Simulation summary

We ran r2SCAN on MgHfO3 in Cmcm and found that its lowest q = 0 optical phonon frequency ν_opt (minus sign if imaginary) is -68.51 cm-1.